Simulation summary

Within r2SCAN, monoclinic ScTi7In2C4P2 (Cm, #8) (closely spaced impurity pair) is found to have a shortest distance between the two Sc atoms of 3.078 Å.